gas-phase abstraction Ru(dmbd)(CO)3 + O → Ru(CH3C(CH2)C(CH2)CH2)(CO)3 + OH, dmbd: 2,3-dimethylbutadiene by ωB97X-D3(BJ) -> reaction entropy at 298 K and 1 bar 29.5 J/(mol K), zero-point contribution to the reaction enthalpy -14.2 kJ/mol
gas-phase oxidative addition of HCl to Cu(acac) to give CuH(acac)Cl, acac: acetylacetonate by ωB97X-D3(BJ) (remark: a species has a lower, rearranged form; a species is a high-lying triplet, not what would really form) -> reaction entropy at 298 K and 1 bar -116.4 J/(mol K), zero-point contribution to the reaction enthalpy -6.2 kJ/mol
gas-phase protolysis Ti(N(CH3)2)2Cl2 + HCOOH → Ti(N(CH3)2)2(HCOO)Cl + HCl by ωB97X-D3(BJ) -> reaction entropy at 298 K and 1 bar -38.5 J/(mol K), zero-point contribution to the reaction enthalpy -10.1 kJ/mol
exchange reaction W(CH₃)₆(g) + Zn(C₂H₅)₂(g) → W(C₂H₅)(CH₃)₅(g) + Zn(C₂H₅)(CH₃)(g) by ωB97X-D3(BJ) -> reaction entropy at 298 K and 1 bar -16.3 J/(mol K), zero-point contribution to the reaction enthalpy 3.6 kJ/mol
the gas-phase protolysis Pt(CH3O)(CH3)(CO)2 + CH3OH → Pt(CH3O)2(CO)2 + CH4 by ωB97X-D3(BJ) -> reaction entropy at 298 K and 1 bar -31.0 J/(mol K), zero-point contribution to the reaction enthalpy -3.1 kJ/mol
protolytic elimination of HBr from SiBr₄ + PH₃ to form PH₂SiBr₃ in the gas phase by ωB97X-D3(BJ) -> reaction entropy at 298 K and 1 bar 17.5 J/(mol K), zero-point contribution to the reaction enthalpy -2.2 kJ/mol
the gas-phase abstraction WOF4 + SiH3 → WOF3 + SiH3F by ωB97X-D3(BJ) -> reaction entropy at 298 K and 1 bar 31.3 J/(mol K), zero-point contribution to the reaction enthalpy 6.3 kJ/mol
exchange reaction Ni(CH₂CHCH₂)₂(g) + SiCl(CH₃)₃(g) → Ni(CH₂CHCH₂)Cl(g) + Si(CH₂CHCH₂)(CH₃)₃(g) by ωB97X-D3(BJ) -> reaction entropy at 298 K and 1 bar 47.5 J/(mol K), zero-point contribution to the reaction enthalpy -1.4 kJ/mol
gas-phase reaction Mo(N(CH3)2)4 + C6H5OH → Mo(OC6H5)(N(CH3)2)3 + HN(CH3)2, second reactant: a molecular model of a phenolic hydroxyl; surface modeled: an oxidised carbon mask, or a resist by ωB97X-D3(BJ) -> reaction entropy at 298 K and 1 bar 6.8 J/(mol K), zero-point contribution to the reaction enthalpy 2.8 kJ/mol
exchange reaction B(CH₂CH₃)(CH₃)₂(g) + Zn(C₂H₅)₂(g) → B(CH₂CH₃)₂(CH₃)(g) + Zn(C₂H₅)(CH₃)(g) by ωB97X-D3(BJ) -> reaction entropy at 298 K and 1 bar -0.3 J/(mol K), zero-point contribution to the reaction enthalpy -0.7 kJ/mol
exchange reaction NbHF₄(g) + AlH₃(g) → NbH₂F₃(g) + AlH₂F(g) by ωB97X-D3(BJ) -> reaction entropy at 298 K and 1 bar 13.8 J/(mol K), zero-point contribution to the reaction enthalpy 4.9 kJ/mol
protolytic elimination of CH₄ from Pt(CH₃)₂(CO)₂ + HI to form Pt(CH₃)I(CO)₂ in the gas phase by ωB97X-D3(BJ) -> reaction entropy at 298 K and 1 bar -11.7 J/(mol K), zero-point contribution to the reaction enthalpy 9.5 kJ/mol
the gas-phase ligand exchange Ta((CH3)3CN)(N(CH3)2)3 + BCl3 → Ta((CH3)3CN)(N(CH3)2)2Cl + BCl2N(CH3)2 by ωB97X-D3(BJ) -> reaction entropy at 298 K and 1 bar 12.3 J/(mol K), zero-point contribution to the reaction enthalpy 7.5 kJ/mol
the gas-phase ligand exchange NbCl5 + GeH4 → NbHCl4 + GeH3Cl by ωB97X-D3(BJ) -> reaction entropy at 298 K and 1 bar 28.6 J/(mol K), zero-point contribution to the reaction enthalpy 3.5 kJ/mol
exchange reaction MoF₆(g) + GeH₄(g) → MoHF₅(g) + GeH₃F(g) by ωB97X-D3(BJ) -> reaction entropy at 298 K and 1 bar 37.1 J/(mol K), zero-point contribution to the reaction enthalpy 5.4 kJ/mol
exchange reaction IrH₂F₄(g) + AlH₃(g) → IrH₃F₃(g) + AlH₂F(g) by ωB97X-D3(BJ) (remark: a species has a lower, rearranged form; a species is a high-lying quartet, not what would really form) -> reaction entropy at 298 K and 1 bar 22.4 J/(mol K), zero-point contribution to the reaction enthalpy 5.6 kJ/mol
gas-phase reaction WCl4 + NH3 → WCl3(NH2) + HCl by PBE0-D3(BJ) (remark: not checked against measurements) -> reaction entropy at 298 K and 1 bar 10 J/(mol K)
exchange reaction RhH(CO)₄(g) + Ga(CH₃)₃(g) → Rh(CH₃)(CO)₄(g) + GaH(CH₃)₂(g) by ωB97X-D3(BJ) -> reaction entropy at 298 K and 1 bar -5.8 J/(mol K), zero-point contribution to the reaction enthalpy 0.9 kJ/mol
protolytic elimination of HCl from W(NH₂)₃Cl₃ + NH₃ to form W(NH₂)₄Cl₂ in the gas phase by ωB97X-D3(BJ) -> reaction entropy at 298 K and 1 bar 4.0 J/(mol K), zero-point contribution to the reaction enthalpy -8.5 kJ/mol
the gas-phase ligand exchange Ni(tmeda)Cl2 + Al(CH3)3 → Ni(tmeda)(CH3)Cl + Al(CH3)2Cl, tmeda: tetramethylethylenediamine by ωB97X-D3(BJ) (remark: a ground state's spin is unsure) -> reaction entropy at 298 K and 1 bar 8.7 J/(mol K), zero-point contribution to the reaction enthalpy 0.6 kJ/mol
gas-phase protolysis Ta((CH3)3CN)(N(CH3)2)3 + H2O2 → Ta((CH3)3CN)(N(CH3)2)2(OOH) + HN(CH3)2 by ωB97X-D3(BJ) -> reaction entropy at 298 K and 1 bar 8.5 J/(mol K), zero-point contribution to the reaction enthalpy 5.5 kJ/mol
gas-phase protolysis NbH3Cp2 + HCl → NbH3CpCl + CpH by ωB97X-D3(BJ) -> reaction entropy at 298 K and 1 bar 58.0 J/(mol K), zero-point contribution to the reaction enthalpy 3.6 kJ/mol
homogeneous gas-phase reaction of the Ti(N(CH₃)₂)4 precursor with SiH₂Cl₂ (silylated product Ti(N(CH₃)₂)3(SiHCl₂), byproduct HN(CH₃)₂) by ωB97X-D3(BJ) -> reaction entropy at 298 K and 1 bar 5.1 J/(mol K), zero-point contribution to the reaction enthalpy 12.1 kJ/mol
the gas-phase reaction Ru(cyclo[CHCHCHCHN])(EtCp) + C6H5OH → Ru(OC6H5)(cyclo[CHCHCHCHN]) + EtCpH, second reactant: a molecular model of a phenolic hydroxyl; surface modeled: an oxidised carbon mask, or a resist; EtCpH: 1-ethylcyclopentadiene by ωB97X-D3(BJ) (remark: the new group bends back onto the metal, which a surface may not allow) -> reaction entropy at 298 K and 1 bar 17.6 J/(mol K), zero-point contribution to the reaction enthalpy -7.7 kJ/mol